Task: estimate the r2SCAN+rVV10 result for Tl2SrTe2 (R-3m).
Answer: ab-plane hole mass 0.29 m0 and c-axis hole effective mass 0.44 m0

Q: What does r2SCAN give for RbCuMnSe2 (I-4m2)?
A: The ab-plane hole mass is 0.81 m0.

Task: estimate the r2SCAN+U result for CsFe(SO4)2 (P-3m1).
Answer: ab-plane hole mass 5.1 m0 and c-axis hole effective mass 14 m0

Q: What does r2SCAN+rVV10 give for RbCuBr6 (P-1)?
A: The m_h* at 11° from [1−1−1] is 0.58 m0, the m_h* at 16° from [11−1] is 2.6 m0 and the m_h* at 20° from [111] is 18 m0.

Q: What does r2SCAN+rVV10 give for niobium oxytrifluoride (P42/mnm)?
A: The c-axis hole effective mass is 0.54 m0.

Q: What does r2SCAN+U+rVV10 give for K3VCl7 (Cm)?
A: The m_h* at 8° from [101] is 8.2 m0, the hole effective mass along the b axis is 14 m0 and the m_h* at 13° from [10−1] is 23 m0.

Q: What does r2SCAN+rVV10 give for YInSnBr6 (P312)?
A: The ab-plane hole mass is 0.98 m0 and the c-axis hole effective mass is 2.7 m0.

Q: What does r2SCAN give for barium disilicate (C2/c)?
A: The valence-band hole effective mass at an angle of 4° to c is 6.4 m0, the hole effective mass m_h* at 4° from the (100) normal is 14 m0 and the hole effective mass along the b axis is 23 m0.

Task: estimate the r2SCAN+rVV10 result for francium oxide (R-3m).
Answer: ab-plane hole mass 3.1 m0 and c-axis hole effective mass 1.9 m0

Q: What does r2SCAN give for K3NpMo2O10 (P-1)?
A: The hole effective mass along the a axis is 41 m0.

Q: What does r2SCAN give for Rb2SbOF5 (I4mm)?
A: The ab-plane hole mass is 4.5 m0.

Task: estimate the r2SCAN+rVV10 result for C8H7N3S2 (P212121).
Answer: hole effective mass along the b axis 2.4 m0, hole effective mass along the a axis 5.6 m0 and c-axis hole effective mass 8.7 m0

Task: estimate the r2SCAN+rVV10 result for C20H24N2 (P-1).
Answer: effective mass of holes at 8° to the a-axis 8.8 m0, valence-band hole effective mass at an angle of 13° to c 14 m0 and m_h* (3° from b*) 27 m0

Q: What does r2SCAN give for Cu2SnF8 (C2/m)?
A: The c-axis hole effective mass is 1.2 m0 and the hole effective mass along the b axis is 3.3 m0.

Q: What does r2SCAN+rVV10 give for TlBeSbCl6 (P3)?
A: The ab-plane hole mass is 7.7 m0 and the c-axis hole effective mass is 4.2 m0.

Task: estimate the r2SCAN result for AgBOF2 (P21/c).
Answer: hole effective mass along the b axis 16 m0 and effective mass of holes at 2° to the a-axis 19 m0

Task: estimate the r2SCAN result for Rb3TlBe2F8 (P-3m1).
Answer: ab-plane hole mass 12 m0

Q: What does r2SCAN give for potassium hexahydroxoplumbate(IV) (R-3)?
A: The ab-plane hole mass is 7.2 m0 and the c-axis hole effective mass is 2.8 m0.

Task: estimate the r2SCAN result for Ga2AlCrS6 (C2/c).
Answer: hole effective mass m_h* at 4° from the (100) normal 0.58 m0, hole effective mass along the b axis 2.7 m0 and valence-band hole effective mass at an angle of 4° to c 3.8 m0

Q: What does r2SCAN+rVV10 give for GdTbCl6 (C2)?
A: The hole effective mass at 4° from the normal to the ab plane is 0.83 m0, the hole effective mass along the b axis is 3.7 m0 and the effective mass of holes at 4° to the a-axis is 3.9 m0.

Task: estimate the r2SCAN+U result for Ca2NiMnCm2O8 (Cm).
Answer: hole effective mass along the b axis 0.62 m0, c-axis hole effective mass 0.67 m0 and hole effective mass along the a axis 26 m0

Task: estimate the r2SCAN+rVV10 result for C20H28Na2O26Zn (C2/m).
Answer: hole effective mass along the a axis 1.5 m0

Task: estimate the r2SCAN result for SrCa2MoO6 (P21/c).
Answer: hole effective mass at 3° from the normal to the ab plane 3.0 m0, hole effective mass along the b axis 7.7 m0 and effective mass of holes at 3° to the a-axis 9.2 m0

Task: estimate the r2SCAN result for Cs2TlPb2F7 (C2/m).
Answer: effective mass of holes at 8° to the a-axis 0.92 m0, hole effective mass along the b axis 1.0 m0 and hole effective mass at 8° from the normal to the ab plane 2.9 m0

Task: estimate the r2SCAN result for Ag2MgGeS4 (I-4).
Answer: ab-plane hole mass 1.9 m0 and c-axis hole effective mass 2.2 m0

Task: estimate the r2SCAN result for PbRuTeO6 (P312).
Answer: ab-plane hole mass 1.7 m0

Q: What does r2SCAN give for LiCaInN2 (P21/c)?
A: The valence-band hole effective mass at an angle of 18° to c is 0.58 m0, the hole effective mass along the b axis is 1.5 m0 and the hole effective mass m_h* at 18° from the (100) normal is 1.7 m0.

Task: estimate the r2SCAN+rVV10 result for PaIBr (C2/m).
Answer: c-axis hole effective mass 1.9 m0, hole effective mass along the b axis 2.3 m0 and hole effective mass along a* 4.2 m0

Task: estimate the r2SCAN+rVV10 result for C7H12NO5P (P-1).
Answer: hole effective mass along the a axis 2.8 m0 and hole effective mass at 10° from the b axis 47 m0

Task: estimate the r2SCAN result for 6H-perovskite Ba3HoRu2O9.
Answer: ab-plane hole mass 3.0 m0

Q: What does r2SCAN give for Pr2ZrS5 (Pnma)?
A: The c-axis hole effective mass is 0.47 m0, the hole effective mass along the b axis is 0.67 m0 and the hole effective mass along the a axis is 1.1 m0.

Q: What does r2SCAN+rVV10 give for Rb2Ag2SnTe4 (Fmm2)?
A: The hole effective mass along the a axis is 0.28 m0, the c-axis hole effective mass is 1.2 m0 and the hole effective mass along the b axis is 2.2 m0.